Calculated properties

crystal; space group; case; method; result
Ti2NbC; C2/m; -; HISS; "density of states within about 0.2 eV of the Fermi level 0.606 states/eV per atom; mean Fermi velocity 3.703 10⁵ m/s"
Ga4AlN4As; Imm2; -; PBEsol+SOC; density of states within about 0.2 eV of the Fermi level 0.098 states/eV per atom
Au3B2; R-3c; in the Pt3B2 lattice; M11-L; density of states within about 0.2 eV of the Fermi level 0.290 states/eV per atom
MgPtNiZn; I-4m2; -; AM05; "density of states within about 0.2 eV of the Fermi level 0.278 states/eV per atom; mean Fermi velocity 8.347 10⁵ m/s"
SrMgZn2; R-3m; on the lattice of SrMgCu2; r2SCAN; "density of states within about 0.2 eV of the Fermi level 0.528 states/eV per atom; mean Fermi velocity 5.719 10⁵ m/s; Drude plasma energy (mean over directions) 5.413 eV; Drude plasma energy (in the basal plane) 6.000 eV; Drude plasma energy (along c) 3.990 eV; resistivity times mean free path, ρλ (mean over directions) 12.42 10⁻¹⁶ Ω m²"
CaCuZnAl; R3m; -; r2SCAN; "density of states within about 0.2 eV of the Fermi level 0.390 states/eV per atom; mean Fermi velocity 6.947 10⁵ m/s; Drude plasma energy (mean over directions) 5.641 eV; Drude plasma energy (in the basal plane) 6.368 eV; Drude plasma energy (along c) 3.792 eV; resistivity times mean free path, ρλ (mean over directions) 13.36 10⁻¹⁶ Ω m²"
La3FeBi; R3m; under biaxial strain of -2% in the (0001) plane; HSE12s+SOC; "density of states within about 0.2 eV of the Fermi level 0.683 states/eV per atom; energy relative to the unstrained cell 8.177 meV/atom; mean in-plane stress, positive in tension -2.377 GPa"
Zr5TaSi4; P4/m; -; r2SCAN; density of states within about 0.2 eV of the Fermi level 0.595 states/eV per atom